Simulation summary

Pd2PTe2 (space group P6_3/mmc, no. 194) by r2SCAN+rVV10 → density of states at the Fermi level 0.51 per eV per atom
Bi2In6Pd (space group P-62m, no. 189) by r2SCAN+rVV10 → plasma frequency 5.15 eV, √⟨v_F²⟩ 8.24 ×10⁵ m/s, λ × ρ0 16.1 ×10⁻¹⁶ Ω m², ħω_p,min 4.75 eV, plasma frequency along the direction where it is highest 5.33 eV, ρ × λ (best axis) 15.1 ×10⁻¹⁶ Ω m²